DFT results

r2SCAN with spin–orbit coupling gives tetragonal RuVTi2 (P4/mmm) a m_L(V) with spins along the c direction of -0.022 Bohr magnetons and a V orbital moment for magnetization along the a axis of -0.021 Bohr magnetons.